Crystal; Symmetry; Theory; Result
ZnF₂·4H₂O; Pca2₁; r2SCAN+rVV10; "electron mass (along b) 0.50 m_e; electron mass (along c) 0.50 m_e; electron mass (along a) 0.51 m_e"
Ca₂GeS₄; P2₁; r2SCAN meta-GGA; "electron mass (along b) 0.67 m_e; electron mass (at 6° from c) 0.85 m_e; electron mass (at 6° from the normal to the bc plane) 2.4 m_e"
La₂ZnZrO₆; R3̄; r2SCAN meta-GGA; "electron mass (in the ab plane) 3.5 m_e; electron mass (along c) 2.3 m_e"
ScCl₃·6H₂O; P2₁/c; r2SCAN+rVV10; "electron mass (along b) 31 m_e; electron mass (at 21° from the normal to the bc plane) 42 m_e"